[PBE] monoclinic PbGe5 (C2/m): unit cell dimension a = 15.81 Å, b-axis length = 4.133 Å, lattice constant c = 10.18 Å, ρ = 5.916 g/cm^3, average distance from each atom to its closest neighbor = 2.542 Å, angle between the a and c axes of the conventional cell = 105.7 degrees
[r2SCAN] rhombohedral Pb2GeSn (R3m), Sb incorporated on the Ge sublattice, 14.3% Sb: unit cell dimension a = 4.664 Å, lattice constant c = 22.91 Å, mean distance between the dopant and its 4 nearest neighbours = 2.994 Å, change in cell volume per atom = 1.918 %